DFT results

Crystal  System  Method  Remark  D_0 [eV]
removal of SH from gaseous PH2(SH) to leave PH2  -  r2SCAN-D4//ωB97X-D3(BJ)  not checked against measurements  2.70
gas-phase dissociation MoCl5(SMe) → MoCl5 + SMe  -  r2SCAN-D4//ωB97X-D3(BJ)  not checked against measurements  0.83
the gas-phase dissociation BCl3(SMe2) → BCl3 + Me2S  -  PBE0-D3(BJ)//ωB97X-D3(BJ)  not checked against measurements  0.75
gas-phase dissociation PH2(vinyl) → PH2 + C2H3  -  r2SCAN-D4//ωB97X-D3(BJ)  not checked against measurements  3.16
gas-phase dissociation SiCl3(NMe2) → SiCl3 + NMe2  -  CCSD(T)//ωB97X-D3(BJ)  not checked against measurements  4.25
gas-phase dissociation RhCp(OH2) → Rh(OH2) + Cp  -  PBE0-D3(BJ)//ωB97X-D3(BJ)  not checked against measurements; a ground state's spin is unsure  3.41
removal of NH3 from gaseous Ni(CO)2(NH3) to leave Ni(CO)2  -  PBE0-D3(BJ)//ωB97X-D3(BJ)  not checked against measurements  0.93
gas-phase dissociation BCl2(OiPr) → BCl(OiPr) + Cl  -  r2SCAN-D4//ωB97X-D3(BJ)  not checked against measurements  5.01
gas-phase diatomic BiO dissociating to Bi + O  -  ωB97M-V//ωB97X-D3(BJ)  not checked against measurements  3.52
gas-phase dissociation nBuNH2 → nBu + NH2  parent molecule: butylamine  CCSD(T)//ωB97X-D3(BJ)  not checked against measurements  3.59
removal of PH3 from gaseous SnH2(PH3) to leave SnH2  -  B2GP-PLYP-D3(BJ)//ωB97X-D3(BJ)  not checked against measurements  0.68
the gas-phase dissociation HfCl3(StBu) → HfCl2(StBu) + Cl  -  ωB97M-V//ωB97X-D3(BJ)  not checked against measurements  5.31
gas-phase dissociation AlMe(SH) → Al(SH) + CH3  -  r2SCAN-D4//ωB97X-D3(BJ)  not checked against measurements  1.85
removal of SH from gaseous SbH2(SH) to leave SbH2  -  CCSD(T)//ωB97X-D3(BJ)  not checked against measurements  2.47
dissociation of AlI3 into AlI2 and I in the gas phase  -  r2SCAN-D4//ωB97X-D3(BJ)  not checked against measurements  3.24
dissociation of BF(OH2) into B(OH2) and F in the gas phase  -  ωB97M-V//ωB97X-D3(BJ)  not checked against measurements; the neutral has a lower form  7.70